Compound  Case  Method  Remark  Result
Rh_Ni in NiAl(110) (Al/Ni-terminated, site depth 4.2 Å)  -  BEEF-vdW on rescaled rev-vdW-DF2 geometries  the same calculation in rev-vdW-DF2 missed its lab check on pure metals  E_sub (Rh from Rh(s), Ni to FM Ni(s)) -0.63 eV
Mo(110) slab with a single P-for-Mo substitution at 2.1 Å depth  -  rev-vdW-DF2  this method missed its lab check on pure metals  formation energy of substitutional P at the Mo site relative to PH3(g) − 3/2 H2(g) and Mo(s) -0.17 eV; segregation energy relative to the equivalent site 4.4 Å below the surface (negative if this site is favored) 0.12 eV
Ag in place of one Si atom in the top plane of the Ru/Si-terminated CsCl-type RuSi(110) surface  -  BEEF-vdW on rescaled rev-vdW-DF2 geometries  the same calculation in rev-vdW-DF2 missed its lab check on pure metals  substitution energy of Ag for Si relative to bulk Ag and bulk Si 1.29 eV; segregation energy relative to the equivalent site 4.2 Å below the surface (negative if this site is favored) -1.65 eV
Al_Ti in TiSi(210) (Si/Ti-terminated, site depth 0.4 Å)  axes b < c < a  rev-vdW-DF2  this method missed its lab check on pure metals  substitution energy of Al for Ti relative to bulk Al and bulk Ti 1.10 eV; segregation energy relative to the equivalent site 5.1 Å below the surface (negative if this site is favored) -1.60 eV
single Sb_Al defect 4.0 Å beneath the Al-terminated Al3Ti(110) surface  -  RPBE on rescaled rev-vdW-DF2 geometries  the same calculation in rev-vdW-DF2 missed its lab check on pure metals  formation energy of substitutional Sb at the Al site relative to SbH3(g) − 3/2 H2(g) and Al(s) -0.39 eV
F_Si in NiSi(111) (Ni/Si-terminated, site depth 2.5 Å)  indices refer to a cell with b < a < c  rev-vdW-DF2  this method missed its lab check on pure metals  F_Si defect formation energy with chemical potentials fixed by gas-phase HF minus ½ H2 for F and the elemental solid for Si 2.78 eV; segregation energy relative to the equivalent site 4.9 Å below the surface (negative if this site is favored) 0.08 eV
Sn_Co in CoAl(110) (Al/Co-terminated, site depth 4.1 Å)  -  RPBE on rescaled rev-vdW-DF2 geometries  the same calculation in rev-vdW-DF2 missed its lab check on pure metals  substitution energy (Sn taken from solid α-Sn, Co returned to ferromagnetic solid Co) 3.90 eV
(111) face of platinum with one phosphorus atom incorporated substitutionally in its first atomic layer  off-site relaxation of P  rev-vdW-DF2  this method missed its lab check on pure metals  formation energy of substitutional P at the Pt site relative to PH3(g) − 3/2 H2(g) and Pt(s) -1.05 eV; segregation energy relative to the equivalent site 4.6 Å below the surface (negative if this site is favored) -0.64 eV
W(100) slab with a single F-for-W substitution at 4.6 Å depth  off-site relaxation of F  BEEF-vdW on rescaled rev-vdW-DF2 geometries  the same calculation in rev-vdW-DF2 missed its lab check on pure metals  F_W defect formation energy with chemical potentials fixed by gas-phase HF minus ½ H2 for F and the elemental solid for W 5.21 eV
substitutional P at a top-layer Si site of the Si/Ti-terminated Ti5Si3(0001) surface  -  BEEF-vdW on rescaled rev-vdW-DF2 geometries  the same calculation in rev-vdW-DF2 missed its lab check on pure metals  formation energy of substitutional P at the Si site relative to PH3(g) − 3/2 H2(g) and Si(s) -1.67 eV; segregation energy relative to the equivalent site 5.1 Å below the surface (negative if this site is favored) -0.55 eV
one H atom filling a single Al vacancy 4.9 Å beneath the Al/Sc-terminated (111) facet of Al3Sc  H sits at the side of the vacancy, whose formation is included  rev-vdW-DF2  this method missed its lab check on pure metals  substitution energy (H taken from gaseous ½ H2, Al returned to solid Al) 1.56 eV
Cu(110) slab with a single Ge-for-Cu substitution at 3.7 Å depth  -  BEEF-vdW on rescaled rev-vdW-DF2 geometries  the same calculation in rev-vdW-DF2 missed its lab check on pure metals  substitution energy of Ge for Cu relative to bulk Ge and bulk Cu 0.09 eV
one Rh atom filling a single Cu vacancy 3.5 Å beneath the Al-terminated (001) facet of CuAl2 (θ)  -  r2SCAN+rVV10 on rescaled rev-vdW-DF2 geometries  the same calculation in rev-vdW-DF2 missed its lab check on pure metals  substitution energy of Rh for Cu relative to bulk Rh and bulk Cu -1.77 eV
Sb in place of one Ir atom in the top plane of the stepped Ir(211) surface  -  BEEF-vdW on rescaled rev-vdW-DF2 geometries  the same calculation in rev-vdW-DF2 missed its lab check on pure metals  formation energy of substitutional Sb at the Ir site relative to SbH3(g) − 3/2 H2(g) and Ir(s) -3.58 eV; segregation energy relative to the equivalent site 4.6 Å below the surface (negative if this site is favored) -3.51 eV
F in place of one Si atom 6.1 Å below the Si-terminated CoSi2(111) surface  -  RPBE on rescaled rev-vdW-DF2 geometries  the same calculation in rev-vdW-DF2 missed its lab check on pure metals; the thin clean slab is slightly more stable with its upper planes slid  F_Si defect formation energy with chemical potentials fixed by gas-phase HF minus ½ H2 for F and the elemental solid for Si 3.07 eV
Ag in place of one Si atom 4.2 Å below the Si-terminated MnP-type RhSi(011) surface  axes b < a < c  RPBE on rescaled rev-vdW-DF2 geometries  the same calculation in rev-vdW-DF2 missed its lab check on pure metals  substitution energy of Ag for Si relative to bulk Ag and bulk Si 3.43 eV